{"formula": "Ca5Ge3O11", "sg": "P-1", "xc": "r²SCAN", "electron Fröhlich coupling constant": 2.52, "polaron binding energy E_pol (electron) [meV]": 146, "polaron effective mass m*p (electron) [m₀]": 0.79, "effective LO phonon energy ħω_LO [meV]": 56}
{"formula": "B2Ho2Na2O10Te", "sg": "P21/c", "xc": "r²SCAN", "electron Fröhlich coupling constant": 2.71, "polaron binding energy E_pol (electron) [meV]": 172, "polaron effective mass m*p (electron) [m₀]": 1.2, "Frohlich coupling strength for holes": 12.4, "effective LO phonon energy ħω_LO [meV]": 61}